First-principles data

Task: estimate the r²SCAN+U+rVV10 result for LiCrSi2O6 pyroxene (space group C2/c).
Answer: density 3.47 g/cm3 and energy relative to competing phases -15 meV atom⁻¹